Calculations on Ba$_2$YAg$_5$S$_6$(3 1 $\bar{1}$) (C2/m) with r2SCAN meta-GGA yield a specific surface energy of 0.4 J/m^2.
With r2SCAN meta-GGA, we obtain for orthorhombic PdSn an electrical resistivity at 300 K of 12 micro-ohm cm.
With DFT (PBEsol), we obtain for Y$_2$PtO$_5$(1 0 1) (C2/m) an E$_{vac}$ − E$_F$ of 4.2 eV.
Calculations on La$_2$MgSiO$_6$ (R$\bar{3}$) with HSE06 hybrid DFT yield a volume of 11 Å³/atom.
Calculations on Ca$_2$CuNi$_2$V$_3$O$_{12}$ (Iba2) with Boltzmann equation in r2SCAN+U (remark: without scattering by spins) yield a ratio of κ$_{ph}$ along the most conductive direction to that along the least conductive (300 K, Boltzmann equation, r²SCAN+U) of 1.16, a lattice thermal conductivity along the least conductive direction at room temperature (BTE, r2SCAN+U) of 1.87 W/(m K) and a κ$_l$,avg (300 K, phonon BTE, r2SCAN+U) of 1.97 W/(m K).
Calculations on SnGe$_2$N$_4$ (R$\bar{3}$m) (wavelength: 355, thickness: 2000, diameter: 50, bias: 3, gap: HSE06, bands: semilocal, electron mobility: 294) with a device simulation on DFT inputs (remark: with an input set by hand) yield a photodiode electron mobility μ$_n$ of 294.0 cm² V⁻¹ s⁻¹.
Calculations on Nb4MoGaSn2 (I4/mcm) with r2SCAN, with independent particles yield a film extinction coefficient at 193 nm of 2.03, a film RI at 193 nm of 1.99 and a film thickness required to reach an optical density of 3 at 193 nm of 52 nm.
With r2SCAN meta-GGA, we obtain for LiCa$_3$Ni$_8$O$_{16}$(0 0 1) (Pm) a specific surface energy of 1.1 J/m^2.
Calculations on Ca$_4$MgAl$_{10}$C$_{10}$ (R3m) with r2SCAN meta-GGA yield a theoretical E$_{gap}$ of 0.6 eV.
With r2SCAN meta-GGA, we obtain for beta-strontium orthosilicate a volumetric mass density of 4.54 g/cc, an energy above the convex hull of competing phases of -59 meV atom⁻¹ and an atomisation energy per atom of 6.10 eV per atom. Experiment gives Sr2SiO4 (phase not stated) a density of 4.5 g/cm³.
With DD-r2SCANH with spin-orbit coupling, we obtain for LuHfHO3 (R3m) a theoretical E$_{gap}$ of 6.0 eV.
Calculations on ordered HgAs$_{1.5}$P$_{0.5}$ (P2$_1$) with HSE06 hybrid DFT yield a theoretical direct gap E$_g$^dir of 1.08 eV.
Calculations on Mg$_2$MnF$_6$ (P$\bar{3}$1m) with r2SCAN+U yield an E$_f$ of -3.5 eV per atom.
With strained cells' stresses (r2SCAN+rVV10), we obtain for PbPtSe$_3$ (Pnma) (temperature: 600, bands: hse06, carriers: electrons, doping: 19) a longitudinal elastic constant c$_l$ (input to AMSET) of 76 GPa.
Calculations on Mg$_6$GeSb(1 0 2) (P4/nmm) with r2SCAN+rVV10 yield a specific surface energy of 0.7 J/m^2.
With r2SCAN meta-GGA, we obtain for LaCuSi3 (I4mm) an ω$_{log}$ (r2SCAN) of 17.1 meV, a clean-limit London penetration depth (r2SCAN) of 45 nm, an intrinsic coherence length ξ$_0$ from r²SCAN of 139 nm, a Fermi-surface variation of the superconducting energy gap Δ calculated with r2SCAN of 43 % and a λ⟨ω²⟩ (r2SCAN) of 357 meV².